r2SCAN meta-GGA run on triclinic Zn₄Si₈O₁₇(BO₃)₂ [P1, no. 1], (100) surface finished: E_surf = 1.0 J/m^2